Calculated properties

Ag1 Cd3 Pt6 (space group Pm, #6) by DFT (PBEsol) → average bond length from Ag to its 12 closest atoms 2.835 Å, average bond length from Cd to its 12 closest atoms 2.832 Å